First-principles data

HfZrO<sub>4</sub> [No. 50], Y<sub>Zr</sub>, 1 in 4
functional: PBEsol
lattice constant a: 5.112 Å
lattice constant b: 5.151 Å
lattice constant c: 5.094 Å
mean distance from the doped site to its 8 nearest neighbours: 2.318 Å
change in volume per atom: 2.121 %

MgZn<sub>3</sub>O<sub>4</sub> [No. 156], Al<sub>Zn</sub> (site 2 of 3), under -2% of biaxial strain in the (0001) plane, 1 in 12
functional: PBEsol
lattice constant a: 3.186 Å
lattice constant c: 10.58 Å
mean distance from the doped site to its 4 nearest neighbours: 1.803 Å
change in volume per atom: 0.032 %